First-principles data

compound	space group	case	functional	result
UCoSn5	P4/mmm	-	r²SCAN	electronic density of states near the Fermi level (within about 0.2 eV) 0.730 states/eV per atom; DOS spin polarization near E$_{F}$ 40.25 %; maximum atom-resolved spin moment 2.489 Bohr magnetons
K$_{2}$BaMnV$_{2}$O$_{8}$	P$\bar{3}$m1, trigonal	(11$\bar{2}$0) in-plane biaxial strain of +2%, no out-of-plane cell relaxation	r²SCAN	maximum atom-resolved spin moment 4.486 Bohr magnetons; E$_{strain}$ 5.524 meV atom⁻¹; direction-averaged in-plane stress σ$_{ip}$ (positive for tension) 3.082 GPa